Calculated properties

Crystal & Symmetry & System & Method & Remark & Substitution energy [eV] \\
\hline
MoRuCoAl9 & R3 & Ni substituting for Co, 1 in 4 & r2SCAN+rVV10 & doubtful: it includes the strain energy of another functional's geometry & -0.62 \\
Ni3Zn4 & P63/m, no. 176 & Au substituting for Zn (next to 9 Ni and 3 Zn), 1 of 16 replaced & SG4 & - & 0.49 \\